Simulation summary

[r²SCAN] Na₂MgC₂O₆ in R3̄, #148, B dopant on a C site, 1/8 substitution: cell spin magnetic moment = 1 μB, max. atomic spin moment ms = 0.281 μB
[LAK] Mg₂Hg₂ZnS₅ in Cm, #8, neutral S vacancy (next to 1 Hg, 1 Mg and 2 Zn), 30-atom supercell: calculated largest energy gap near the Fermi level = 2.186 eV, calculated energy separation between the highest filled and lowest empty states = 2.186 eV
[PBEsol] Ir₂ZnAl in P4/mmm, #123, Cu dopant on an Ir site, 1/16 substitution: substitution energy = 0.64 eV
[HSE12] Hg₂Zn₂STe₃ in Cm, #8, (010) surface, 4.3 Å thick: ionization potential (IP) = 6.25 eV
[r2SCAN+D3(BJ)] A15 Mo₃Ge in Pm3̄n, #223, Nb dopant on a Ge site, dopant: Nb, 12.5%: near-Fermi-level density of states (DOS, window half-width ≈ 0.4 eV) = 0.527 states/eV per atom
[HSE06] SrLaAu3 in Cmcm, (001) surface, 9.1 Å film: workfunction = 3.12 eV
[r2SCAN+SOC] HfTa₅N₆ in P3̄m1, #164: near-Fermi-level density of states (DOS, window half-width ≈ 0.4 eV) = 0.294 states/eV per atom
[HSE06] Rh₄NiZn, film with its surfaces parallel to the (100) planes, slab thickness of about 13 Å, indexed in the ordered cell, Ni atoms nearest the surface replaced with Fe: magnetic moment per atom = 0.99 μB per atom
[PBEsol] L12 Fe₃Ga in Pm3̄m, #221, Li dopant on a Fe site, 1/24 substitution: length of lattice vector a = 3.598 angstrom, avg. dopant–NN distance (12 neighbors) = 2.555 angstrom, relative variation of the volume per atom = -0.033 %
[PBEsol] Ti2CuAl4 in R3m: calculated E_gap = 0.00 eV
[PBEsol+DMFT] ErFe₂B₂ in I4/mmm, #139, (100) surface, 7.1 Å thick: largest long-lived d-shell local moment in the paramagnetic state = 0.986 μB, maximum equal-time d-shell moment = 1.906 μB, effective mass enhancement = 2.200
[r2SCAN+D3(BJ)-ATM+SOC] Ti₅TaN₆ in C2/m, #12, (010) surface, 13.5 Å thick: workfunction = 3.06 eV
[LDA] W6Si3CN2 in P2: calculated E_gap = 0.00 eV
[HSE06] Ta₂AlC MAX phase, (101̄0) surface, 10.6 Å thick: near-Fermi-level density of states (DOS, window half-width ≈ 0.2 eV) = 0.330 states/eV per atom
[r²SCAN] Zr2TaNbNi4Ge8 in I4mm: volume = 15.4 Å³ per atom
[PBEsol] MgHg₂STeSe in P1, #1: VRH shear modulus G = 14.16 GPa, Young's modulus E in the Hill approximation = 38.63 GPa, MgHg₂STe₂–MgHg₂SSe₂ mixing energy (Cm endmembers as reference) = -9.157 meV atom⁻¹, Hill-averaged Poisson ratio = 0.364, vL (polycrystal) = 3.207 km/s, transverse sound velocity vt of the polycrystalline aggregate = 1.481 km/s
[r²SCAN] yttrium selenide fluoride (YSeF) in P4/nmm, #129: ΔEf = -3.20 eV per atom
[SevenNet-0 (machine-learned potential)] Nb₃Rh₇ in C2/m, #12 (remark: without LO-TO splitting): highest phonon wavenumber at q = 0 (without LO–TO splitting) = 177 cm-1
[HSE06] SnGe₂Si₁₃ in P4̄2m, #111, neutral Si vacancy (site 2 of 4), 32-atom supercell: calculated energy separation between the highest filled and lowest empty states = 0.000 eV
[r²SCAN] SrCa₂Cu₃O₆ in C2/m, #12: D_calc = 5.170 g/cm3, average nearest-neighbor distance = 2.065 angstrom, length of lattice vector a = 8.544 angstrom, b lattice parameter = 5.459 angstrom, c-axis lattice parameter = 6.338 angstrom, cell angle beta (conventional cell) = 99.13 deg
[PET-OMat-S (machine-learned potential)] BaZnAl₃ in I4mm, #107, Cd dopant on an Al site (5-fold site), 1/15 substitution: substitution energy = 0.16 eV
[PET-OMAD-S (machine-learned potential)] HfTiAl₄ in F4̄3m, #216, Zn dopant on an Al site, 1/32 substitution: substitution energy = -0.07 eV
[TM] Zr₄InC₂Se in P6̄m2, #187, neutral antisite In on the Se sublattice, 32-atom supercell: near-Fermi-level density of states (DOS, window half-width ≈ 0.4 eV) = 0.298 states/eV per atom
[HSE06] BaTa6O16 in Amm2: length of lattice vector a = 3.872 angstrom, b lattice parameter = 10.28 angstrom, c-axis lattice parameter = 15.10 angstrom
[PBEsol] zirconium tungstate (ZrW₂O₈) in C2/m, #12 (remark: doubtful): c-axis lattice parameter = 6.518 angstrom, cell angle beta (conventional cell) = 100.7 deg
[r²SCAN] TaRh₅Ga₄ in P4/mmm, #123, neutral antisite Ta on the Ga sublattice (site 1 of 2), 40-atom supercell: near-Fermi-level density of states (DOS, window half-width ≈ 0.4 eV) = 0.381 states/eV per atom
[HSE06] La₈AgSn₂ in C2/m, #12, (100) surface, 9.4 Å thick: workfunction = 3.06 eV
[r2SCAN+D3(BJ)] Zr₂Al₃ in P4/m, #83, (110) surface, 14.0 Å thick (remark: doubtful: it includes the strain energy of another functional's geometry): surface energy σ = 2.48 J/m²
[MS-PBEl] Cs₂TeO₂F₄ in C2/m, #12 (remark: doubtful): direction-averaged hole mass mh (harmonic mean) = 4.725 mₑ
[PBEsol] URuGa in P-62m, (10-10) surface, 5.8 Å film: near-Fermi-level density of states (DOS, window half-width ≈ 0.2 eV) = 1.914 states/eV per atom, electron spin polarization in an energy window around EF = 58.92 %, max. atomic spin moment ms = 1.645 μB
[LDA] SrCaAg₂, film with its surfaces parallel to the (110) planes, with a thickness of about 11 Å: near-Fermi-level density of states (DOS, window half-width ≈ 0.2 eV) = 0.668 states/eV per atom
[EAM (force field)] CoNi₄Cu₅ in C2/m, #12, (100) surface, 12.4 Å thick: surface energy σ = 1.86 J/m²